Simulation summary

BN (F-43m) by DFT (r2SCAN) -> K_0 389 GPa [measured: bulk modulus 400 GPa (zinc blende, 300 K, adiabatic, derived from elastic constants)]
wadeite-type K2TiSi3O9 by hybrid DFT (HSE06) -> calculated band gap E_g 5.20 eV
Ca4SiO2 (#65) by DFT (r2SCAN) -> crystallographic density D_x 2.44 g/cm^3, energy above the lowest-energy combination of other phases 268 meV/atom, cohesive energy 4.49 eV atom⁻¹, density of states at the Fermi level 0.27 per eV per atom
Sr3Sn (#176) by the RPA on formation and cohesion (on r²SCAN's orbitals) (remark: from white Sn) -> RPA energy of formation ΔE_f -0.46 eV atom⁻¹
Ni2CoMoO6 (R3) by r²SCAN+U -> crystallographic density D_x 5.91 g/cm^3, energy above the lowest-energy combination of other phases 75 meV/atom
MgW2MoN6 (#63) by hybrid DFT (HSE06) -> calculated band gap E_g 0.00 eV
La2PNSe4 (#4) by r²SCAN+rVV10 -> average volume per atom 23.4 Å³ per atom
Mo3C2H (#189) by DFT (r2SCAN) -> average volume per atom 10.3 Å³ per atom
Cu2InGaS4 (#121) by DFT (r2SCAN) -> calculated band gap E_g 0.58 eV
CuZnV2O6 (P1) by r²SCAN+U -> average volume per atom 10.1 Å³ per atom
Sr3AuPO2 (#25) by DFT (r2SCAN) -> average volume per atom 20.9 Å³ per atom
Ge3WN6 (P-6m2) by DFT (r2SCAN) -> net magnetic moment μ 0.00 μB/atom
indium sesquitelluride (#9) by r²SCAN+rVV10 -> net magnetic moment μ 0.00 μB/atom
YAuF6 (P4/mnc) by r²SCAN+rVV10 -> crystallographic density D_x 5.87 g/cm^3, energy above the lowest-energy combination of other phases 19 meV/atom, cohesive energy 4.52 eV atom⁻¹
PtTiO4 (#162), spin-restricted by r²SCAN+U -> crystallographic density D_x 8.09 g/cm^3
CdV2O6 (Pbcn) by hybrid DFT (HSE06) -> calculated band gap E_g 3.69 eV
ScHf5Nb2Mn8Fe3 (P-6m2) by DFT (r2SCAN) -> site magnetic moment (max.) 3.08 μ_B, magnetisation μ_0M 0.18 T, abs((N_↑ − N_↓)/(N_↑ + N_↓)) at E_F 15 %, min(E_non-FM) − E_FM -119 meV per magnetic atom
KNaHgGe (P21/m), (100) surface by r²SCAN+rVV10 -> surface energy 0.38 J/m2
Si3S4 (I-4) by r²SCAN+rVV10 -> average volume per atom 21.9 Å³ per atom
YBiIn2O6 (#11) by r²SCAN+rVV10 -> crystallographic density D_x 7.84 g/cm^3, cohesive energy 5.17 eV atom⁻¹
(2-1-16)-oriented FeCr3TiTe6 surface (#146) by DFT (r2SCAN) -> surface energy 0.44 J/m2
Ca7LaCo8N8 (#115) by DFT (r2SCAN) -> modulus of rigidity 54 GPa, modulus of elasticity in tension 138 GPa
scandium monosilicide (#59) by DFT (r2SCAN) -> net magnetic moment μ 0.00 μB/atom
Mg3ScN3 (P63/mmc) by DFT (r2SCAN) -> crystallographic density D_x 3.14 g/cm^3, cohesive energy 4.55 eV atom⁻¹